HSE06 predicts that neutral Vac_Zr in SnZr2 [I4/mcm, tetragonal] (24-atom cell) has a density of electronic states g(E) within roughly 0.4 eV on either side of the Fermi level of 0.489 states/eV per atom.

PBEsol+DMFT predicts that P_O (site 2 of 3) in SnMn4O8 [C2/m, monoclinic] (1 in 16) (remark: not the ground state) has a largest long-lived d-shell local moment in the paramagnetic state of 4.866 μ_B and a largest instantaneous d-electron local moment of 4.880 μ_B.

r²SCAN+SOC gives neutral Vac_N (site 5 of 8) in Sc5Y3N8 [Cm, monoclinic] (32-atom cell, from the pure elements) (remark: doubtful: it includes the strain energy of another functional's geometry) a defect formation enthalpy ΔHf of 3.9 eV.

SOGGA gives Ag4Pt [I4/m, tetragonal] a calculated energy band gap of 0.0 eV.

PBEsol gives Tl_Ga (4-fold site) in SnGa3Ni4Sr2 [C222, orthorhombic] (1 in 9) a density of electronic states g(E) within roughly 0.4 eV on either side of the Fermi level of 0.587 states/eV per atom.

PBEsol gives AlV8Ge2 (100) [C2/m, monoclinic] (10.8 Å film) a work function of 4.1 eV.

rVV10 predicts that Pt2STe3 [C2/m, monoclinic] has a density of electronic states g(E) within roughly 0.4 eV on either side of the Fermi level of 0.328 states/eV per atom.

LDA predicts that a (001) slab of AgHfSc (about 12 Å thick ({001} on the underlying tetragonal axes)) has a work function of 3.3 eV.

LDA predicts that RhIr2 (001) [I4_1/amd, tetragonal] (5.7 Å film) has a density of electronic states g(E) within roughly 0.2 eV on either side of the Fermi level of 1.417 states/eV per atom.

r2SCAN predicts that As_V in CsCl-type RuV (1 in 16) has a density of electronic states g(E) within roughly 0.4 eV on either side of the Fermi level of 0.957 states/eV per atom, a DOS spin polarization near EF of 55.96 %, a net spin magnetization integrated over the cell of 11.29 μ_B and a highest spin magnetic moment among all atomic sites of 1.111 μ_B.

mBEEF gives a (110) slab of IrSr2 (about 8 Å thick, with Pt for the outermost Ir) a work function of 2.7 eV.

PET-MAD-S 1.6 (machine-learned potential) gives a neutral Y vacancy (site 2 of 2) in Y3Au7Ga4 [P-1] (28-atom cell, from the pure elements) a defect formation enthalpy ΔHf of 3.6 eV.

SevenNet-l3i5 (machine-learned potential) predicts that the (110) surface of Ba3MgAg2 [P4/mmm] (8.6 Å film) has a surface energy per unit area of 0.2 J m⁻².

HSE06 gives Cu_Mn (7-fold site) in Mn3LaGe2 [P6_3/mmc, hexagonal] (16.7% Cu) a density of electronic states g(E) within roughly 0.4 eV on either side of the Fermi level of 0.351 states/eV per atom, a DOS spin polarization near EF of -13.40 %, a net spin magnetization integrated over the cell of 21.89 μ_B and a highest spin magnetic moment among all atomic sites of 4.515 μ_B.

r2SCAN gives NbZr3HfN5 (010) [Imm2, orthorhombic] (4.5 Å film) a work function of 2.6 eV.

HSE06 gives YLiS2 (001) [I4_1/amd, tetragonal] (11.0 Å film) a calculated minimum direct energy gap of 3.101 eV.